Computed values

Within DD-PBE0 on HSE06 geometries, the Sr-Si pair (Sr_Hf–Si_Hf) in HfZrO₄ in Pc, No. 7 (polar orthorhombic phase, Hf and Zr in alternate (001) planes, charge -1, spin 1/2, about C1 symmetry, nucleus: Zr with 7 O at 2.06 to 2.34 Å, 2.15 Å from the atom with the most spin) (remark: this charge is never the stable one) is found to have a quadrupolar coupling constant of ⁹¹Zr of 33.9 MHz and a Voronoi spin population of the atom of 0.004 electrons.
Cl on O's site next to La on Zr's site in monoclinic ZrO2 in P21/c (charge +1, spin 1/2, on the O site with 3 Zr at a mean 2.09 Å, about C1 symmetry, nucleus: Zr with 6 O at 2.04 to 2.23 Å and 1 Cl at 2.60 Å, 4.94 Å from the atom with the most spin) was studied in DD-PBE0 on HSE06 geometries (remark: this charge is never the stable one), where its quadrupolar coupling constant of ⁹¹Zr equals -45.6 MHz and its Voronoi spin population of the atom equals 0.016 electrons.
Within HSE06, an oxygen divacancy (V_O–V_O) in ZrSiO₄ in I4₁/amd, No. 141 (charge -1, spin 1/2, about C2 symmetry, nucleus: Zr with 6 O at 2.23 to 2.32 Å, with the most spin) (remark: not checked against measurements; this charge is never the stable one) is found to have a quadrupolar coupling constant of ⁹¹Zr of -21.4 MHz and a quadrupolar asymmetry parameter η_Q of 0.13.